DFT results

According to r2SCAN meta-GGA, MnIrCoGe (F-43m) has a θ_D from elastic constants of 362.3 K.